When AuAlS2 (No. 13) is calculated with HSE03, the theoretical band gap Eg is 1.15 eV.